crystal, symmetry, theory, static permittivity
K3Ta(O2)4, I-42m, DFT (r2SCAN), 10.2